Q: What does DFT-r2SCAN give for a (100)-oriented surface of iron copper aluminum carbide Fe6CuAlC (space group F-43m)?
A: The surface energy is 2.1 J/m^2.

Q: What does DFT-r2SCAN give for a (010)-oriented surface of vanadium oxide V3O (space group C2/m)?
A: The surface energy is 2.3 J/m^2.

Task: estimate the DFT-r2SCAN result for the (211) surface of WPd12 (space group Im-3).
Answer: surface energy 1.8 J/m^2

Q: What does DFT-r2SCAN give for a Mg2AsN3(110) slab (space group Cmc2_1)?
A: The surface energy is 1.7 J/m^2.

Task: estimate the r2SCAN+U result for a NaLa2SbO6(011) slab (space group P2_1/c).
Answer: surface energy 1.0 J/m^2

Task: estimate the DFT-r2SCAN result for a (10-1)-oriented surface of Ni-Tl-Pb-Bi compound Ni4TlPb4Bi8 (space group Pm) (no spin).
Answer: surface energy 0.1 J/m^2

Task: estimate the r2SCAN+rVV10 result for a (001)-oriented surface of cesium lanthanum telluride CsLaTe4 (space group P4/nbm).
Answer: surface energy 0.3 J/m^2

Q: What does DFT-r2SCAN give for a (116)-oriented surface of Li-Au compound LiAu7 (space group I4/mmm)?
A: The surface energy is 0.9 J/m^2.

Task: estimate the r2SCAN+D4 result for a B2TeO6(011) slab (space group P2_1/c).
Answer: surface energy 1.0 J/m^2

Task: estimate the r2SCAN+rVV10 result for a (101)-oriented surface of strontium niobium oxide Sr3Nb2O7 (space group I4/mmm).
Answer: surface energy 1.3 J/m^2

Task: estimate the DFT-r2SCAN result for the (001) surface of Zr8Ga3Ge11BiTe (space group Amm2).
Answer: surface energy 0.3 J/m^2

Task: estimate the DFT-r2SCAN result for a (102)-oriented surface of molybdenum silicide Mo4Si7 (space group P-4c2).
Answer: surface energy 1.9 J/m^2

Q: What does DFT-r2SCAN give for the (132) surface of Zn3SeS2 (space group Imm2)?
A: The surface energy is 0.5 J/m^2.

Task: estimate the r2SCAN+rVV10 result for a Cs4TeO5(110) slab (space group I4).
Answer: surface energy 0.3 J/m^2

Task: estimate the DFT-r2SCAN result for a Mg(OH)Br(11-20) slab (space group P3m1).
Answer: surface energy 0.2 J/m^2

Task: estimate the DFT-r2SCAN result for a (201)-oriented surface of cesium germanide Cs5Ge3 (space group C2).
Answer: surface energy 0.1 J/m^2

Q: What does r2SCAN+rVV10 give for a LiAgCdAl2S5(010) slab (space group C222)?
A: The surface energy is 0.6 J/m^2.

Task: estimate the DFT-r2SCAN result for a Ta36InSi17C18(10-11) slab (space group P-6m2).
Answer: surface energy 2.3 J/m^2

Q: What does r2SCAN+U give for a KNiBO3(100) slab (space group P2_13)?
A: The surface energy is 0.6 J/m^2.

Task: estimate the DFT-r2SCAN result for a NaBTeO5(001) slab (space group Pna2_1).
Answer: surface energy 0.9 J/m^2

Task: estimate the r2SCAN+rVV10 result for a (210)-oriented surface of cesium protactinium oxide CsPaO3 (space group Pm-3m).
Answer: surface energy 1.1 J/m^2

Q: What does DFT-r2SCAN give for a Th2O2S(107) slab (space group I4/mmm)?
A: The surface energy is 0.4 J/m^2.

Q: What does DFT-r2SCAN give for a (001)-oriented surface of K-Ca-Au compound KCa2Au4 (space group I4/mmm)?
A: The surface energy is 0.4 J/m^2.

Task: estimate the r2SCAN+rVV10 result for a (100)-oriented surface of potassium tungsten oxide KWO3 (space group Pn-3) (remark: perhaps lowered by a distortion).
Answer: surface energy 0.9 J/m^2

Q: What does vdW-DF-cx give for the (10-1) surface of TiTe3 (space group P21/m)?
A: The surface energy is 0.3 J/m^2.

Q: What does DFT-r2SCAN give for the (0001) surface of NaLiO (space group P63/mmc)?
A: The surface energy is 0.5 J/m^2.

Q: What does DFT-r2SCAN give for a (110)-oriented surface of lanthanum aluminum oxide La3AlO6 (space group Cmc2_1)?
A: The surface energy is 0.9 J/m^2.

Task: estimate the r2SCAN+rVV10 result for the (001) surface of Cs2HfO3 (space group Pnma).
Answer: surface energy 0.3 J/m^2

Q: What does DFT-r2SCAN give for a (001)-oriented surface of cesium gadolinium scandium oxide Cs3GdSc2O6 (space group C2/m)?
A: The surface energy is 0.1 J/m^2.

Task: estimate the r2SCAN+rVV10 result for an ordered Ga0.5Al0.5Sb(11-20) slab (space group R3m).
Answer: surface energy 0.7 J/m^2

Q: What does DFT-r2SCAN give for a (001)-oriented surface of mercury cadmium zinc sulfide Hg2CdZnS4 (space group Cm) (remark: may be polar)?
A: The surface energy is 0.5 J/m^2.

Task: estimate the DFT-r2SCAN result for a (0001)-oriented surface of cobalt copper telluride Co2CuTe (space group P-3m1).
Answer: surface energy 0.1 J/m^2